First-principles data

Compound; System; Method; Remark; Result
low-density a-InGaZnO4 model with ρ = 5.24 g·cm⁻³; "O atom (bonded to 1 In, 1 Ga and 1 Zn; to 1 In, 1 Ga and 2 Zn without the defect; 2.75 Å from the defect) at an O vacancy with one H 3.1 Å away (charge -1; as H on metal; the missing O was bonded to 1 In, 2 Ga and 1 Zn; the metals nearest to the vacant site are Zn at 1.6 Å, In at 2.0 Å, Ga at 2.3 Å, In at 3.2 Å and Ga at 3.4 Å)"; LAK on r²SCAN geometries; "such values missed their lab check; a learned potential made the glass; it may ionize in a larger cell; metals trap two of the electrons, and in HSE06 such forms are almost never as stable as charge +1"; ¹⁷O NMR quadrupolar coupling parameter C_Q 4.92 MHz
amorphous In-Zn oxide (In:Zn = 1:2); "O atom (bonded to 2 In and 1 Zn; 3.02 Å from the defect) at an O vacancy (charge +2; the missing O was bonded to 2 In and 2 Zn; nearest metals Zn at 2.2 Å, In at 2.5 Å, In at 2.6 Å, Zn at 2.7 Å and Zn at 3.1 Å)"; LAK on r²SCAN geometries; "such values missed their lab check; a learned potential made the glass"; ¹⁷O NMR quadrupolar coupling parameter C_Q 3.97 MHz
amorphous In-Ga-Zn oxide (In:Ga:Zn = 1:4:1); "O atom (bonded to 3 Ga; 3.77 Å from the defect) at interstitial H (charge +1; as a hydroxyl; nearest metals Ga at 2.4 Å, In at 2.8 Å, Ga at 2.8 Å, Ga at 3.0 Å and In at 3.1 Å)"; LAK on r²SCAN geometries; "such values missed their lab check; a learned potential made the glass"; ¹⁷O NMR quadrupolar coupling parameter C_Q 4.67 MHz
amorphous Ga-Zn-O with Ga:Zn = 1:1; "O atom (bonded to 1 Ga and 3 Zn; 3.17 Å from the defect) at an O vacancy (charge +2; the missing O was bonded to 2 Ga and 1 Zn; nearest metals Zn at 1.5 Å, Ga at 2.1 Å, Ga at 2.9 Å, Zn at 3.1 Å and Ga at 3.3 Å)"; r²SCAN; "such values missed their lab check; a learned potential made the glass; includes a lasting rearrangement of the glass"; "¹⁷O NMR quadrupolar coupling parameter C_Q 3.08 MHz; quadrupole asymmetry parameter η 0.72"
amorphous In-Ga-O with In:Ga = 1:2; "O atom (bonded to 2 In and 1 Ga; 2.94 Å from the defect) at an O vacancy holding two H (charge 0; as two H on metals; the missing O was bonded to 1 In and 2 Ga; nearest metals Ga at 2.0 Å, Ga at 2.2 Å, In at 2.3 Å, Ga at 2.8 Å and Ga at 3.5 Å)"; LAK on r²SCAN geometries; "such values missed their lab check; a learned potential made the glass"; ¹⁷O NMR quadrupolar coupling parameter C_Q 3.85 MHz
amorphous Ga-Zn-O with Ga:Zn = 1:2; "O atom (bonded to 3 Zn; to 1 Ga and 2 Zn without the defect; 2.56 Å from the defect) at an O vacancy (charge +2; the missing O was bonded to 1 Ga and 3 Zn; nearest metals Zn at 2.5 Å, Zn at 2.7 Å, Zn at 2.8 Å, Zn at 2.9 Å and Ga at 3.0 Å)"; HSE06 on r²SCAN geometries; "such values missed their lab check; a learned potential made the glass; includes a lasting rearrangement of the glass"; ¹⁷O NMR quadrupolar coupling parameter C_Q 5.02 MHz
amorphous In-Zn oxide (In:Zn = 5:1); O atom (bonded to 3 In at 2.11 Å), defect-free, quenched sample 5; r²SCAN with semicore states; "such values missed their lab check; a learned potential made the glass"; ¹⁷O NMR quadrupolar coupling parameter C_Q 3.23 MHz
amorphous In-Ga oxide (In:Ga = 1:5); "O atom (bonded to 1 In and 2 Ga; 2.99 Å from the defect) at an O vacancy with one H 2.9 Å away (charge -1; as H on metal; the missing O was bonded to 4 Ga; the metals nearest to the vacant site are Ga at 1.4 Å, Ga at 1.5 Å, Ga at 2.4 Å, Ga at 3.5 Å and Ga at 3.8 Å)"; LAK on r²SCAN geometries; "such values missed their lab check; a learned potential made the glass; metals trap two of the electrons, and in HSE06 such forms are almost never as stable as charge +1"; ¹⁷O NMR quadrupolar coupling parameter C_Q 5.76 MHz